Computed values

We ran transition-state theory on rev-vdW-DF2//r2SCAN+rVV10 on the reaction O-H* + HfCp(NMe2)3 → O-Hf(C5H5)(NMe2)2* + HNMe2 (HfCp(NMe2)3 = (cyclopentadienyl)tris(dimethylamido)hafnium) at a full inhibitor layer of butyl(dimethylamino)dimethylsilane (bound by SiMe2(nBu)(NMe2) + H* → SiC6H15* + C2H7N; 2.1 per nm²), less one molecule per cell, on a-SiO2 with an OH site density of 4.1 sites/nm² (supercell area 1.45 nm², p_gas = 10 Pa) (remark: not checked against measurements; an unconfirmed saddle; one patch of a glass that a learned potential made; the slab has a lower form; with estimated vibrations) and found that its Arrhenius activation energy referenced to the adsorbed state at 250 °C is 0.07 eV, its base-10 logarithm of the unimolecular rate constant from the adsorbed state in s⁻¹ at 250 °C is 11.1, its log10(k_rev/s⁻¹) at 250 °C is 6.8 and its log10 of the reaction probability per surface collision at 250 °C is -0.3.
We ran transition-state theory on r2SCAN+rVV10 on the reaction InMe3 → C3H8In* + H* (by C-H scission, on the surface's metal atoms; InMe3 = trimethylindium) on bare TiN(100) slab (supercell area 1.16 nm², p_gas = 10 Pa) (remark: this method missed its lab check on sticking probabilities; with estimated vibrations) and found that its Arrhenius activation energy referenced to the adsorbed state at 250 °C is 1.67 eV, its log10 of the frequency factor for reaction of the adsorbed molecule in s⁻¹ at 250 °C is 12.4, its base-10 logarithm of the unimolecular rate constant from the adsorbed state in s⁻¹ at 250 °C is -3.6, its log10(k_rev/s⁻¹) at 250 °C is 4.9 and its log10 of the reaction probability per surface collision at 250 °C is -8.4.